DFT results

Nb3AsTeI5 [Pm] / a sum over the Fermi surface (r2SCAN on LDA's structure, without spin-orbit coupling) / resistivity scaling figure of merit ρ0 × λ (worst axis): 275.3 10⁻¹⁶ Ω m² / current spin polarisation (positive for majority spin): 0.0 %
tetragonal Rh3Ge4 [I41/a, tetragonal] / a sum over the Fermi surface (r2SCAN on LDA's structure, without spin-orbit coupling) / resistivity scaling figure of merit ρ0 × λ (worst axis): 28.6 10⁻¹⁶ Ω m² / current spin polarisation (positive for majority spin): 0.0 %
orthorhombic RhPo3 [Pnma, orthorhombic] / r2SCAN+D4 / resistivity scaling figure of merit ρ0 × λ (worst axis): 74.2 10⁻¹⁶ Ω m² / plasma frequency anisotropy ωp,max/ωp,mid: 1.9